Q: What does harmonic transition-state theory on optB88-vdW//rev-vdW-DF2 give for SiH<sub>2</sub>Cl* → SiH<sub>2</sub>* + Cl* on Mo(111) (remark: the same calculation in rev-vdW-DF2 missed its lab check on barriers; no saddle was found on the path)?
A: The log10 of the reverse rate constant in s⁻¹ at 300 °C, per site at unit coverages is 6.0.

Q: What does harmonic transition-state theory on RPBE//rev-vdW-DF2 give for the reaction C2H2* → 2 CH* on Si-terminated tetragonal MoSi2(112) precovered with 7.3 Si per nm² (1.24 nm² cell) (remark: the barrier may be too high, as the path starts above the reactants' lowest state; the surface itself rearranges; counts from the reactant's rearranged layer; the top may be too high, as its layer is in a higher form than the reactant's; the search may have missed a lower arrangement of the layer)?
A: The log10 of the reverse rate constant in s⁻¹ at 300 °C, per site at unit coverages is 0.3 and the log10 of the fraction of gas-phase collisions with the surface that lead to reaction at 300 °C is -4.5.

Q: What does harmonic transition-state theory on r²SCAN+rVV10//rev-vdW-DF2 give for the surface step SiH<sub>2</sub>OC(CH<sub>3</sub>)(CHC(CH<sub>3</sub>)(O))* → SiHOC(CH<sub>3</sub>)(CHC(CH<sub>3</sub>)(O))* + H* on the Ru(10-11) surface (remark: the same calculation in rev-vdW-DF2 missed its lab check on barriers; no saddle, as the path falls straight to the products; a reactant or product has no intact minimum; further bonds break past the saddle)?
A: The log10 of the reverse rate constant in s⁻¹ at 300 °C, per site at unit coverages is 13.1.